formula, space group, theory, mean atomic volume [Å³ per atom]
trigonal In2B4PSb5, P3m1, DFT (r2SCAN), 22